crystal, symmetry, case, method, remark, work function φ [eV]
La₃Ni₃Ge₂, "Cmcm, No. 63", "(110) facet, 7.8 Å film", BEEF-vdW, -, 3.1
PuGe₃, "Pm3̄m, No. 221", "(111) facet, 9.7 Å film", r²SCAN, not the ground state, 3.8
In2Sn, C2/m, "(110) surface, 8.4 Å film", MS-B86bl, -, 3.9
Zr₄N₅, -, "thin (100)-oriented layer, about 11 Å thick", GGA-PBEsol, -, 2.5
Cr₃N₂, "R3̄c, No. 167", "(0001) facet, 9.4 Å film", OFR2, -, 5.5
FeW₃, "Fm3̄m, No. 225", "(110) facet, 6.5 Å film", rVV10, -, 5.0
Pt8PdAl2, C2/m, "(001) surface, 11.9 Å film", r²SCAN, -, 5.0
MgLa₂, "P4/mmm, No. 123", "(110) facet, 5.3 Å film", HSE, -, 3.0
Ca₆NiAs₂, "P6̄2m, No. 189", "(101̄0) facet, 20.4 Å film", HISS, -, 2.5
Sc₅As₄S, "I4/m, No. 87", "(100) facet, 8.5 Å film", GGA-PBEsol, -, 4.0
TiZnGa, "P6₃/mmc, No. 194", "(112̄0) facet, 8.4 Å film", GGA-PBEsol, -, 4.6
Sc3RhCo2, P4/mmm, "(101) surface, 11.8 Å film", r²SCAN, -, 3.4
MgAg3Zn3, P63/m, "(0001) surface, 9.0 Å film", HSE, -, 4.4
Y₅CuGa₄, "P4/mmm, No. 123", "(110) facet, 7.4 Å film", r²SCAN, -, 3.6
Sr₅MgIn₄, "P4/mmm, No. 123", "(110) facet, 5.7 Å film", r²SCAN, -, 2.6
Rh₂ZnSn₄, "R3̄m, No. 166", "(101̄1) facet, 11.1 Å film", r²SCAN-L, -, 4.4
Co5GaAl4, P4/mmm, "(110) surface, 8.0 Å film", r²SCAN, -, 4.9
PdZrWSe6, -, "Cl substituting for Se (site 4 of 6) in a sheet, 1 in 18", DFT-LDA, doubtful, 5.6
TiW₂AgAl₅, "Fmm2, No. 42", "(010) facet, 13.5 Å film", SG4, -, 4.4
MnGaSi, "I4/mmm, No. 139", "(001) facet, 9.2 Å film", DFT-LDA, -, 3.8
CaY₂Ru, -, "thin (110)-oriented layer, about 10 Å thick (on the ordered crystal's own axes)", GGA-PBEsol, -, 3.2
Zr2Ta2MoC5, Imm2, "(010) surface, 4.5 Å film", HSE, -, 3.0
Al4HfZr2C6, R-3m, "(10-11) surface, 8.6 Å film", HSE, -, 4.2
PtNi₆, "R3̄m, No. 166", "(112̄0) facet, 5.1 Å film", GGA-PBEsol, -, 4.8